{"formula": "reaction TiCp2* → Ti(cyclo[CCHCHCHCH])(Cp)* + H* on Al-terminated Al3Ti(110)", "xc": "r2SCAN+rVV10//rev-vdW-DF2", "remark": "this method puts whole depositions too far uphill; a bond is so stretched that an adsorbate may be little more than its pieces", "surface reaction energy ΔE, each adsorbate in its own cell [eV]": -0.37}
{"formula": "Langmuir–Hinshelwood step N2H4* + O* → NH2NH* + OH* on the (110) surface of Mo precovered with 6.2 O per nm²", "case": "slab cell with a surface area of 1.12 nm²", "xc": "rev-vdW-DF2", "remark": "not checked against measurements", "surface reaction energy ΔE, each adsorbate in its own cell [eV]": -0.53}
{"formula": "splitting of CHCNC* into co-products CHC* and CN* on the (10-15) face of ruthenium", "xc": "rev-vdW-DF2", "remark": "not checked against measurements", "surface reaction energy ΔE, each adsorbate in its own cell [eV]": -1.74}
{"formula": "amorphous Ta2O5 with 4.7 OH per nm²", "case": "reaction SiMe2(NMe2)2 → SiC6H18N2(H)* (in which the surface's O-H bond parts, with what it took from the surface in brackets; SiMe2(NMe2)2 = bis(dimethylamino)dimethylsilane), 1.27 nm² cell", "xc": "optB88-vdW//r2SCAN+rVV10", "remark": "not checked against measurements; one patch of a glass that a learned potential made; the slab has a lower form", "adsorbed-product state energy with respect to the isolated reactants [eV]": -1.78}
{"formula": "TiN(111), with a full layer of O in the places of the next N, and H on one O in three", "case": "reaction O-H* + Hf(NMe2)4 → O-Hf(NMe2)3* + HNMe2 (first ligand exchange), in-plane supercell area 0.93 nm²", "xc": "RPBE//r2SCAN+rVV10", "remark": "not checked against measurements", "E(separated products, best site found) − E(separated reactants) [eV]": -0.30}
{"formula": "the reaction Mo(NH2)(CO)5* → Mo(CO)5* + NH2* on Mo/N-terminated β-Mo2N(001)", "xc": "optB88-vdW//rev-vdW-DF2", "remark": "this method puts whole depositions too far uphill", "surface reaction energy ΔE, each adsorbate in its own cell [eV]": -1.20}
{"formula": "Ti(0001) with a terrace Br coverage of 0.8 nm⁻²", "case": "etch step *TiBr2 + *Br → TiBr3(g) (the Ti is an adatom, and takes Br from the terrace), 1.19 nm² slab cell", "xc": "RPBE//r2SCAN+rVV10", "remark": "not checked against measurements; its electronic state is in doubt; other bonds change too; r2SCAN+rVV10's magnetism here may be an artefact; the open-shell product is less sure", "E_rxn to the isolated products [eV]": 3.78, "desorption energy (E_des) of the gas-phase product [eV]": 3.55, "E_des (from the most stable adsorbed form found) [eV]": 3.48}
{"formula": "amorphous SiO2 with 4.1 OH per nm²", "case": "reaction O-H* + Si(OH)(OtBu)3 → O-Si(OH)(OtBu)2* + tBuOH (Si(OH)(OtBu)3 = tris(tert-butoxy)(hydroxy)silane), 1.45 nm² cell", "xc": "ωB97M-V//r2SCAN+rVV10", "remark": "not checked against measurements; one patch of a glass that a learned potential made; the slab has a lower form", "adsorbed-product state energy with respect to the isolated reactants [eV]": -1.55, "energy of the separated products relative to the separated reactants [eV]": -1.08, "product desorption energy [eV]": 0.46}
{"formula": "cleavage of adsorbed CH3CCH2 into adsorbed CH3CCH and one H adatom on the Si-terminated (021) face of TiSi2 in the C49 structure (lattice constants ordered a < c < b)", "xc": "rev-vdW-DF2", "remark": "not checked against measurements", "surface reaction energy ΔE, each adsorbate in its own cell [eV]": -0.04}
{"formula": "*SiClN(CH3)2 → *N(CH3)2 + *SiCl on the Si-terminated (110) facet of Mo3Si", "xc": "optB88-vdW//rev-vdW-DF2", "remark": "not checked against measurements", "surface reaction energy ΔE, each adsorbate in its own cell [eV]": 0.38}
{"formula": "decomposition of adsorbed Si(CH3)3(OC(CF3)(CHC(CF3)(O))) to adsorbed Si(CH3)2(OC(CF3)(CHC(CF3)(O))) and adsorbed CH3 on Ir(111)", "xc": "RPBE//rev-vdW-DF2", "remark": "not checked against measurements", "surface reaction energy ΔE, each adsorbate in its own cell [eV]": -0.65}
{"formula": "H-terminated Si0.5Ge0.5(100)-(2×1) (one H per dimer atom)", "case": "reaction Ge-H* + Ru(tmm)(CO)3 → Ge-Ru(CO)3(tmm·H)* (Ru(tmm)(CO)3 = tricarbonyl(trimethylenemethane)ruthenium), in-plane cell area 1.22 nm²", "xc": "HSE06-D3(BJ)//r2SCAN+rVV10", "remark": "not checked against measurements; one random arrangement of the alloy", "adsorbed-product state energy with respect to the isolated reactants [eV]": -1.32}
{"formula": "clean Si(001)-(2×1) apart from the reaction site", "case": "reaction PH* → P* + H* (decomposition of an adsorbed fragment; the group's H moves to a surface Si atom that is bonded to its site) bridging neighbouring atoms of two dimers in one row (Si and Si), in-plane supercell area 2.36 nm²", "xc": "rev-vdW-DF2//r2SCAN+rVV10", "remark": "not checked against measurements; the surface rearranged as it relaxed", "ΔE to the best-site product found [eV]": -0.93}
{"formula": "reaction SiOC(CH3)(CHC(CH3)(O))* → acac* + Si* on Co/Si-terminated CoSi(100)", "case": "acac: acetylacetonate", "xc": "optB88-vdW//rev-vdW-DF2", "remark": "not checked against measurements", "surface reaction energy ΔE, each adsorbate in its own cell [eV]": 0.11}
{"formula": "the reaction CH2NCH* → CH2N* + CH* on Al-terminated θ-CuAl2(001)", "xc": "r2SCAN+rVV10//rev-vdW-DF2", "remark": "not checked against measurements", "surface reaction energy ΔE, each adsorbate in its own cell [eV]": -0.86}
{"formula": "reaction Hacac* → acac* + H* on Sc/Si-terminated ScSi(010) (axes c < a < b)", "case": "Hacac: acetylacetone (enol), acac: acetylacetonate", "xc": "RPBE//rev-vdW-DF2", "remark": "not checked against measurements; the program warned about an electronic state", "surface reaction energy ΔE, each adsorbate in its own cell [eV]": -0.81}